compound & symmetry & case & functional & remark & energy of substitution [eV] \\
\hline
GdBi$_{2}$O$_{4}$Cl & P4/mmm & substitutional S on the O site, 1 in 16 & r²SCAN & doubtful: it includes the strain energy of another functional's geometry & 3.98 \\
HfTiIr$_{4}$Zn$_{2}$ & P4/mmm & substitutional vanadium on the Ti site, 1 in 4 & r²SCAN+rVV10 & - & 1.60 \\